Simulation summary

Calculations on a free-standing 1.1 nm thick (100) film of CuAl2 (I4/mcm) (11 atomic layers, both faces Al-terminated and cut 1.09 Å above the next Al layer, with 3.5 F atoms/nm² adsorbed in an ordered layer on the top face) with DFT-r2SCAN (remark: partly reconstructed from the ideal cut) yield a density of states at the Fermi energy per conductor atom of 0.342 states/(eV atom).